Calculated properties

K_Ni in a-Ni50Ta50 (site-averaged) was studied in PBEsol on r²SCAN geometries (remark: not checked against measurements; a learned potential made the glass; some hops differ from the host atom's; only 1 site gave a value; sites were chosen for an easy hop of the host's atom), where its binding energy of the solute–V_Ni pair at neighbouring sites (positive = bound) equals 0.12 eV.